r2SCAN+D3(BJ) run on Br4 K1 O1 Os1 (space group C2/m) finished: electronic density of states near the Fermi level (within about 0.2 eV) = 0.848 states/eV per atom